Calculated properties

Q: What does r²SCAN ΔSCF on r²SCAN+rVV10 geometries give for a surface Rh atom (bonded to 9 Rh, and to O of the adsorbate; 0.1 Å above the adsorbate-free surface's top heavy atom) beside intact adsorbed SiMe3(OMe) on bare Rh(111) (coverage 1.01 per nm²) (remark: its lab check passed, but had no case like this)?
A: The core-level Rh 3d5/2 binding energy (from the Fermi level, calibrated to one measured line) is 306.92 eV, the core-level Rh 3d5/2 binding-energy shift (relative to the substrate's own line) is -0.30 eV, the initial-state part of the Rh 3d5/2 shift (relative to the substrate's own line) is -0.35 eV and the final-state (screening) part of the Rh 3d5/2 shift (relative to the substrate's own line) is 0.05 eV.